Computed values

Compound, Symmetry, System, Method, Remark, E_f [eV]
W2Se3Te, "P3m1, No. 156", "neutral tungsten monovacancy (site 3 of 4), vs. pure elements, 36 atoms/cell", rev-vdW-DF2, -, 3.21
HfTiIr2Co2Zn2, "P-4m2, No. 115", "neutral cobalt monovacancy, vs. pure elements, 32 atoms/cell", N12, doubtful: it includes the strain energy of another functional's geometry, 1.75
In3P2Sb, P3m1, "neutral P interstitial, 48-atom cell, from the pure elements", DFT (r2SCAN), -, 2.73
CaPdGa11, "P-1, No. 2", "neutral gallium monovacancy (10-fold site), vs. pure elements, 26 atoms/cell", MACE-MPA-0 (machine-learned potential), -, -0.05
Hf3Cu6Ga5, "C2/m, No. 12", "neutral hafnium monovacancy (12-fold site), vs. pure elements, 28 atoms/cell", MACE-MPA-0 (machine-learned potential), -, 2.27
K2TlAsCl6, R3, "neutral Tl interstitial, 30-atom cell, from the pure elements", vdW-DF2, doubtful: it includes the strain energy of another functional's geometry, 0.51
matlockite-type BaFI, P4/nmm, "neutral F interstitial, 24-atom cell, from the pure elements", DFT (PBEsol), -, -1.20
Fe3PtPd2, "Pmmm, No. 47", "neutral iron on the platinum site, vs. pure elements, 36 atoms/cell", DFT (PBEsol), -, 0.90
Li2AgMnCl6, "P1, No. 1", "neutral silver on the lithium site (site 2 of 2), vs. pure elements, 30 atoms/cell", MACE-MPA-0 (machine-learned potential), -, 2.74
Sn2GeSi2, "P1, No. 1", "neutral silicon monovacancy (site 3 of 4), vs. pure elements, 30 atoms/cell", DFT (PBEsol), doubtful, 1.98
LaAgIn5, "P4/mmm, No. 123", "neutral indium monovacancy (11-fold site), vs. pure elements, 28 atoms/cell", r²SCAN+SOC, doubtful: it includes the strain energy of another functional's geometry, 0.81
CdZn7Se2Te6, Pmm2, "neutral Zn vacancy (site 4 of 5), 32-atom cell, from the pure elements", r²SCAN+D3(BJ), -, 2.78
RbScTl2I6, "R3, No. 146", "neutral scandium on the thallium site (site 2 of 2), vs. pure elements, 30 atoms/cell", DFT (PBEsol), -, 0.12
Sn3Ge5, "Cm, No. 8", "neutral tin monovacancy (site 3 of 3), Ge-rich environment, 32 atoms per supercell", DFT (r2SCAN), -, 2.50
KAg2FeV2O8, P-3, "neutral K-on-Ag antisite, 42-atom cell, from the pure elements", r²SCAN+rVV10, not the ground state; doubtful: it includes the strain energy of another functional's geometry, -2.78
Pb2STe, P-1, "neutral Pb vacancy (next to 3 S and 3 Te), 32-atom cell, from the pure elements", DFT (LDA), doubtful: it includes the strain energy of another functional's geometry, 1.80
Nb3MoCo8, "Cm, No. 8", "neutral cobalt monovacancy (site 2 of 6), vs. pure elements, 36 atoms/cell", hybrid DFT (HSE06), doubtful: it includes the strain energy of another functional's geometry, 0.78
LaPtSb, P63mc, "neutral La interstitial, 24-atom cell, from the pure elements", DFT (r2SCAN), -, 2.14
HfRhSn, P-62c, "neutral Rh vacancy (9-fold site), 36-atom cell, from the pure elements", hybrid DFT (HSE06), doubtful: it includes the strain energy of another functional's geometry, 2.68
GeSb2Te4, "Pbam, No. 55", "neutral native tellurium interstitial, vs. pure elements, 28 atoms/cell", SCAN, doubtful: it includes the strain energy of another functional's geometry, 0.45
Zr6CoSi2, "P31m, No. 157", "neutral silicon monovacancy, vs. pure elements, 27 atoms/cell", DFT (r2SCAN), -, 3.66
LiYS2, "I4_1/amd, No. 141", "neutral interstitial oxygen, vs. pure elements, 32 atoms/cell", MACE-MPA-0 (machine-learned potential), -, -1.32
Sr2Rh4CuSb3, "P-4m2, No. 115", "neutral rhodium monovacancy (site 3 of 3), vs. pure elements, 30 atoms/cell", OFR2, doubtful: it includes the strain energy of another functional's geometry, 0.59
Sr3SeTe2, "P-3m1, No. 164", "neutral selenium monovacancy, vs. pure elements, 24 atoms/cell", r²SCAN+rVV10, -, 5.23
Mg5In, "Cmmm, No. 65", "neutral indium on the magnesium site (site 3 of 3), In-rich environment, 36 atoms per supercell", DFT (LDA), doubtful: it includes the strain energy of another functional's geometry, -0.32
Mg2Zn4S5Se, "Cm, No. 8", "neutral sulfur monovacancy (site 3 of 5), vs. pure elements, 36 atoms/cell", DFT (LDA), doubtful: it includes the strain energy of another functional's geometry, 4.05
LaSnSe, "I4/mmm, No. 139", "neutral tin on the selenium site, vs. pure elements, 30 atoms/cell", PET-OMAD-S (machine-learned potential), -, 1.53
Rh3IrGe4, Pm, "neutral Ir interstitial, 32-atom cell, from the pure elements", DFT (PBEsol), -, 2.49
NbCo2Te3, P21/m, "neutral Te vacancy (next to 3 Co and 2 Nb), 24-atom cell, from the pure elements", MACE-MPA-0 (machine-learned potential), doubtful: it includes the strain energy of another functional's geometry, 2.58
CsCd4P3, P4/mmm, "neutral H interstitial, 32-atom cell, from the pure elements", hybrid DFT (HSE06), doubtful: it includes the strain energy of another functional's geometry, 0.93
TiMoSi, "Pnma, No. 62", "neutral interstitial nitrogen, vs. pure elements, 24 atoms/cell", DFT (PBEsol), -, -0.33
Cd6Zn2SSe7, "P3m1, No. 156", "neutral sulfur on the selenium site (site 1 of 7), vs. pure elements, 48 atoms/cell", SCAN+rVV10, doubtful: it includes the strain energy of another functional's geometry, -0.09